Simulation summary

Task: estimate the r2SCAN result for Ag6Re2O8TeSe (P21).
Answer: magnetic moment 0.00 Bohr magnetons per atom

Q: What does r2SCAN give for the (011) surface of Sr2Ag5Sn3 (Ibam)?
A: The surface energy per unit area is 0.72 J/m^2.